O(2×2)/Ru(0001) surface with hcp-site O at 1/4 ML coverage, surface Ru atom (bonded to 9 Ru, and to Cl of the adsorbate; 1.2 Å below the adsorbate-free surface's top heavy atom; one of 2 alike) beside intact adsorbed HfCp2Cl2, coverage 0.99 per nm² | RPBE ΔSCF on r2SCAN+rVV10 geometries (remark: its lab check passed, but had no case like this) | Ru 3d5/2 binding energy (referenced to the Fermi level, calibrated to one measured line) 279.69 eV | XPS chemical shift of Ru 3d5/2 from the substrate component -0.30 eV
(101) surface of α-cristobalite SiO₂ with 4.9 Q³ silanols per nm², reaction O-SiH(NMe2)2* + NH2 → O-Si(NMe2)2* + NH3 (hydrogen abstraction by a radical; following O-H* + SiH(NMe2)3 → O-SiH(NMe2)2* + HNMe2; the grafted Si is bonded to one O of the surface), 1.63 nm² cell | HSE06-D3(BJ)//r2SCAN+rVV10 | lowest unoccupied energy level of the product slab with respect to vacuum, without any gaseous by-product -2.09 eV
H-terminated Si(100)-(2×1), one H per dimer atom, after substituting F for 3.4 H per nm², removal of one surface atom as SiF2(g), 1.18 nm² cell | HSE06//r2SCAN+rVV10 (remark: not checked against measurements; an upper bound) | energy required for removal at the least strongly held site found, any ligands being taken from the surface 5.12 eV
aqueous cleavage of the Si-O bond of SiF2-O in the ring SiF2O(SiH2O)4 (a cluster model of SiO2) by HF2⁻, 3 further explicit waters, etchant at 1 mol/L, associative path | PBE0-D3(BJ)/SMD//B3LYP-D4 (remark: this method missed its lab check; the change with temperature is unreliable) | lg(k/s⁻¹) per bond from Eyring theory at 80 °C and c(etchant) = 1 mol/L 6.1